Calculated properties

compound & symmetry & case & method & remark & result \\
\hline
zinc blende AlN with Ca on 25% of the cation sites and Hf on 25% of the cation sites & - & stress-free, one quasi-random Al24Ca12Hf12N48 cell & r²SCAN+rVV10 & not checked against measurements & energy relative to the wurtzite phase 143.3 meV per formula unit \\
unsupported (010) nanosheet comprising 6 cationic layers of m-Hf0.5Zr0.5O2 (P21/c) & - & Hf/Zr in alternate layers, double-sided adsorption, 1 HCl per side, cell area 27 Å² & r²SCAN+rVV10 & not checked against measurements; sensitive to the arrangement of H & mean bond length in cation layer 1 (counted from the face with the higher vacuum level) 2.169 Å; mean bond length in cation layer 2 (counted from the face with the higher vacuum level) 2.130 Å; mean bond length in cation layer 3 (counted from the face with the higher vacuum level) 2.134 Å; mean bond length in cation layer 4 (counted from the face with the higher vacuum level) 2.134 Å; mean bond length in cation layer 5 (counted from the face with the higher vacuum level) 2.130 Å; mean bond length in cation layer 6 (counted from the face with the higher vacuum level) 2.169 Å \\
SiO2(0001) α-quartz slab, initially clean with siloxane termination, following replacement of oxygen by fluorine (4.9 O nm⁻², 2 F for each) & - & periodic surface cell, 1.44 nm² in area & r²SCAN+rVV10 & a rebuilt layer, which a real surface needn't reach & number of broken back bonds in the cell 14 \\
amorphous hydrogenated silicon carbonitride (a-SiCN:H) containing 39 at.% hydrogen (Si36N22C28H54 model) & - & one Xe atom, at the saddle point in the ring of 12 Si, 5 C and 7 N atoms forming one cell's bottleneck, centered 1.47 Å from the closest atom of the undeformed glass, with a closest contact of 2.54 Å between Xe and H & r²SCAN+rVV10 & the glass is a bond-switching model & Bader charge of Xe 0.04 e; largest displacement of an atom of the glass 1.54 Å; strain energy of the glass 1.92 eV \\
gaseous Zn(NH2)⁺ & - & cation of: amidozinc & ωB97M-V//ωB97X-D3(BJ) & - & ground-state spin multiplicity 1 \\
clean alpha-Al2O3 (0001) & - & ordered monolayer of the phosphonic acid C12H24F3O3P (R-PO(OH)2 → RPO3H* + H*, R = 12,12,12-trifluorododecyl, H* on a surface anion), grafting density 2.56 molecules/nm², 1 per simulation cell & r²SCAN+rVV10 on rev-vdW-DF2 geometries & this kind of calculation missed its lab check; such changes were mostly too negative; protons moved, so the layer isn't quite the equation's product; includes a rearrangement of the surface & change in work function on coating (the step in the vacuum level, with no band bending) 0.43 eV \\
monolayer WS2 sandwiched between two MoS2 monolayers in AbA BcB CaC registry (lettered from the bottom) & - & stacking listed bottom to top, anions in uppercase, layers strained to a common in-plane lattice constant & HSE06 on r²SCAN+rVV10 geometries & not checked against measurements & share of the conduction band minimum on layer 2 from the bottom 0.00 %; share of the conduction band minimum on layer 3 from the bottom 0.00 % \\
low-density amorphous structure of InGaZnO4 at 4.75 grams per cubic centimetre & - & O atom (bonded to 1 In, 1 Ga and 1 Zn; 3.05 Å from the defect) at interstitial H (charge -1; as H on metal; nearest metals Zn at 1.6 Å, In at 2.5 Å, Zn at 2.7 Å, Zn at 3.0 Å and In at 3.1 Å) & LAK on r²SCAN geometries & such values missed their lab check; a learned potential made the glass; usually not the lowest form at this charge; includes a lasting rearrangement of the glass & quadrupole coupling C_Q of ¹⁷O 4.06 MHz \\
ilmenite-structured NaTaO3 & - & cell relaxed at zero pressure & DFT (LDA) & not checked against measurements; the ilmenite-type cell's phonons weren't tested & energy relative to the perovskite phase 204.7 meV per formula unit \\
Si adatom on the mixed Ru/Si-terminated RuSi(211) surface (CsCl structure) & - & unreconstructed surface & DFT (PBEsol) & not checked against measurements; this ideal face wouldn't be stable in equilibrium & effective formation energy (against the bulk, stoichiometric crystal at 300 °C) -0.71 eV \\
the reaction Ru(Cp)* → Ru* + (Cp)* on Ru(10-15) & - & - & harmonic transition-state theory on optB88-vdW//rev-vdW-DF2 & the same calculation in rev-vdW-DF2 missed its lab check on barriers & log10 of the forward rate constant in s⁻¹ (200 °C) 2.6; log10 of the forward rate constant in s⁻¹ (300 °C) 4.4; log10 of the forward rate constant in s⁻¹ (400 °C) 5.8; log10 of the backward rate constant in s⁻¹ (300 °C, per site at unit coverages) 6.8 \\
cubic W & #229 & nitrogen interstitial at a screw dislocation with Burgers vector b = 1/2⟨111⟩, Burgers vector b = 1/2⟨111⟩, ξ = ⟨111⟩, linear defect density of 1 per 8.2 Å & DFT (PBEsol) & - & distance from N to its nearest atom (at the core) 2.1 Å; Löwdin charge of N (at the core) -0.65 e; distance of its best site from the core's centre 1.5 Å; excess Voronoi volume of its best site in the clean core 2.8 % \\
dissociation of adsorbed Si2H6 into adsorbed SiH3SiH2 and H on Cl-precovered Rh(111) (6.0 Cl atoms per nm²) & - & slab area 1.01 × 10⁻¹⁴ cm² per cell & r²SCAN+rVV10//rev-vdW-DF2 & the same calculation in rev-vdW-DF2 missed its lab check on clean surfaces' barriers; it may split as it lands; the saddle has no imaginary mode on a rigid slab; the saddle is mainly another motion than the bond's breaking; the slab's lower magnetic state isn't used & activation barrier from the adsorbed reactant 0.01 eV \\
cubic AlOs & #221 & Al on the Os site (Al(Os)) & RPBE + dilute-defect thermodynamics with r²SCAN vibrations & not checked against measurements; uses lower magnetic states in which it wasn't relaxed & log10 of the equilibrium concentration per lattice site at 400 °C (stoichiometric crystal) -6.6; log10 of the equilibrium concentration per lattice site at 400 °C (0.2 at.% excess Al) -2.7; log10 of the equilibrium concentration per lattice site at 400 °C (0.2 at.% excess Os) -10.6 \\
wurtzite ZnO & #186 & Ti substituting for Zn (Ti(Zn)), charge +2, defect conc. 1E20 cm-3, w/o free-carrier scattering & r²SCAN + T-matrix and Boltzmann transport & this method missed its lab check on dopants that give free carriers & mean phonon-defect scattering rate from the mass change alone (1.5 THz) 0.066 ns⁻¹; mean phonon-defect scattering rate from the mass change alone (2 THz) 0.22 ns⁻¹; mean phonon-defect scattering rate from the mass change alone (3 THz) 2.8 ns⁻¹; mean phonon-defect scattering rate from the mass change alone (4 THz) 6.2 ns⁻¹ \\
La-doped HfO2/SiO2 on Si(001) & - & Si dangling bond (backed by two Si and one O) (charge +1; 0.9 Å into the Si from the Si/SiO2 interface at the channel's upper face; nearest its centre are Si at 0.0 Å, O at 1.6 Å and Si at 2.3 Å) in a stack & PBEsol on HSE06 geometries & atoms' shifts narrowly missed their lab check; one small model of the interface & initial-state Si 2p binding-energy shift caused by the defect (mean over 2 atoms 3.9 Å from the defect's centre, the lower in value of 2 sorts there) 0.29 eV; initial-state Si 2p binding-energy shift caused by the defect (one atom 3.9 Å from the defect's centre, the higher in value of 2 sorts there) 0.36 eV; initial-state O 1s binding-energy shift caused by the defect (one atom 3.9 Å from the defect's centre) 0.11 eV; initial-state O 1s binding-energy shift caused by the defect (one atom 4.0 Å from the defect's centre) 0.24 eV; initial-state Si 2p binding-energy shift caused by the defect (one atom 4.0 Å from the defect's centre, the lower in value of 2 sorts there) 0.27 eV; initial-state Si 2p binding-energy shift caused by the defect (one atom 4.0 Å from the defect's centre, the higher in value of 2 sorts there) 0.36 eV \\